Simulation summary

Q: What does r2SCAN give for K2SiS4 (P-1)?
A: The bulk elastic modulus is 19 GPa.

Q: What does r2SCAN give for the (123) facet of BeGa2O4 (I-4) (remark: may be polar)?
A: The surface energy σ is 1.2 J m⁻².

Task: estimate the r2SCAN+rVV10 result for Cs2TlAs3P4 (Cmc21).
Answer: E_form -0.3 eV/atom

Q: What does r2SCAN give for the (100) facet of Ti7GeO16 (Pmmm)?
A: The surface energy σ is 0.9 J m⁻².

Task: estimate the r2SCAN result for the (101) facet of La2Pd3Si5 (Ibam).
Answer: surface energy σ 1.2 J m⁻²

Task: estimate the HSEsol result for Nd3AlSe6 (Cmc21).
Answer: E_form -1.9 eV/atom

Q: What does Meep, on r2SCAN give for TiW3 (Fm-3m)?
A: The polarization extinction ratio (PER) of the wire grid at 365 nm is 38.7 dB and the WGP transmittance at 365 nm is 63 %.

Q: What does r2SCAN give for Mo2Zn3Ga (P63/mmc)?
A: The crystal density is 9.14 g cm⁻³, the decomposition energy ΔE_d (compound minus competing phases) is 82 meV/atom, the cohesive energy is 3.12 eV/atom and the DOS at E_F is 0.38 per eV per atom.

Task: estimate the r2SCAN+U+rVV10 result for Cu(CO)(BF4) (R3m).
Answer: theoretical E_gap 4.8 eV

Task: estimate the r2SCAN result for the (120) facet of Cs3AsTe4 (Pnma).
Answer: surface energy σ 0.2 J m⁻²

Q: What does r2SCAN give for the (101) facet of Mg2Ga4Sn (I4/mmm)?
A: The electron work function is 4.3 eV.

Task: estimate the PBEsol result for ScSe (P63/mmc).
Answer: crystal density 5.18 g cm⁻³, decomposition energy ΔE_d (compound minus competing phases) 32 meV/atom and DOS at E_F 0.69 per eV per atom

Task: estimate the r2SCAN+rVV10 result for In6HfS8 (Fm-3m).
Answer: absolute reflectance anisotropy between polarizations at 633 nm 0 points and a* − b* -9.0

Task: estimate the r2SCAN+U result for RbVTeO6 (Ima2).
Answer: magnetic moment 0.0 μB/atom

Task: estimate the r2SCAN+rVV10 result for MgIn3N4 (P-43m).
Answer: magnetic moment 0.0 μB/atom

Q: What does r2SCAN give for Sr2AgO3 (Immm)?
A: The bulk elastic modulus is 98 GPa.